DFT results

When the (100) Cd₂ZnS₂Te surface (No. 44) (8.3 Å thick) is calculated with r²SCAN, the electron affinity χ is 3.89 eV.